monoclinic Sc₄Cr₂In₃C₃ [No. 15]; r²SCAN; formation energy: -0.46 eV per atom